According to PBEsol on r2SCAN geometries, slip by 1/2[1-10] on (111) in ZnTe (F-43m) (in the shuffle set, under 3% compressive strain along the plane's normal, counting the work against that constant stress) (remark: not checked against measurements) has an unstable SFE with out-of-plane relaxation only of 719 mJ/m².